Simulation summary

We ran r2SCAN+rVV10 on Li2CaBr4 in I4/mmm and found that its calculated Eg^dir is 5.42 eV.